Computed values

When YMg2Rh2 [P4/mbm] is calculated with r2SCAN, the plasma energy is 3.79 eV, the √⟨v_F²⟩ is 5.71 ×10⁵ m/s, the figure of merit ρ0λ is 20.3 ×10⁻¹⁶ Ω m², the ωp,min is 3.18 eV, the ħω_p (max) is 4.78 eV and the electrical resistivity times electron mean free path (ρ·λ) for transport along the best axis is 12.9 ×10⁻¹⁶ Ω m².
When TlCrMo2O8 [P-3m1] is calculated with r²SCAN+U, the average volume per atom is 17.0 Å3/atom.